1. In2Si2S3O3 (space group P1, No. 1), +2% [001] uniaxial strain, lateral dimensions fixed: r²SCAN (remark: without LO-TO splitting) highest Γ-point phonon frequency 865 cm⁻¹
2. Ba2LaRuO6 (space group R-3, No. 148), -2% [11-20] uniaxial strain: WC (remark: not the ground state) magnetic moment 0.30 μ_B/atom